DFT results

| compound | symmetry | case | functional | remark | result | experimental value |
|---|---|---|---|---|---|---|
| ScLuSi2O7 | C2, No. 5 | - | MACE-MPA-0 (machine-learned potential) | without LO-TO splitting | highest zone-center phonon frequency 1064 cm⁻¹ | - |
| Cr2OTeCl2 | Pmm2 | - | PBE | - | net magnetic moment 1.1 μB per atom | - |
| W5Te8 | P-3m1 | - | LAK | doubtful: it includes the strain energy of another functional's geometry | formation energy 0.5 eV per atom | - |
| AlBN2 | R3m, No. 160 | - | PBEsol | - | volume 8 Å³ per atom | - |
| YAlO3 | Imma | +0.75% uniaxial strain along [001] | HSE06@PBE | - | computed smallest direct gap 6.234 eV | - |
| GaB3N2P2 | Imm2, No. 44 | +1.6% biaxial (010) strain at constant perpendicular cell length | MACE-MPA-0+D3(BJ) (machine-learned potential) | doubtful: it relaxed to a cell whose proportions differ from the given one's by over 8% | energy relative to the unstrained cell 10.02 meV/atom; mean in-plane stress, positive in tension 7.716 GPa | - |
| BaSeO4 | F-43m, No. 216 | at 5 GPa | RPBE | - | computed band gap 3.7 eV | - |
| Hf2LaKO6 | P4/mmm, No. 123 | at 3 GPa | MACE-MPA-0+D3(BJ) (machine-learned potential) | - | lowest optical phonon at the zone centre (negative if imaginary) -41.30 cm⁻¹ | - |
| SnGeCO | P3m1 | - | MACE-MPA-0 (machine-learned potential) | - | volume 17 Å³ per atom | - |
| NiCo4Rh | P3m1, No. 156 | +1.5% [1-100] uniaxial strain | PBEsol | - | volume 11 Å³ per atom | - |
| NbTa2PO2 | Pm, No. 6 | - | r²SCAN | - | density of states within about 0.2 eV of the Fermi level 0.341 states/eV per atom | - |
| HfO2 | P3121, No. 152 | - | rSCAN | doubtful: it includes the strain energy of another functional's geometry | formation energy -3.5 eV per atom | HfO2 (phase not stated): formation enthalpy = -1113 kJ/mol (298 K) |
| Sn2Ge3Se3Te2 | R3m, No. 160 | +1.2% [010] uniaxial strain | PBEsol | - | lattice constant c 51.39 Å; density 6.170 g/cm³; mean distance to the nearest neighbour 2.810 Å; shortest distance from Sn to its first shell of neighbours 2.839 Å; longest distance from Sn to its first shell of neighbours 3.118 Å; mean transverse strain -0.393 % | - |
| Pt4VSi3 | Pm | - | WC | doubtful: it relaxed to a cell whose proportions differ from the given one's by over 8% | volume 15 Å³ per atom | - |
| TiHf3N4 | R-3m, No. 166 | +1.6% isotropic strain within the (10-10) plane | PET-MAD-S 1.6 (machine-learned potential) | - | volume 11 Å³ per atom | - |
| Nb8CN7 | C2/m | -1% uniaxial strain along [100] | r²SCAN | - | computed band gap 0.0 eV | - |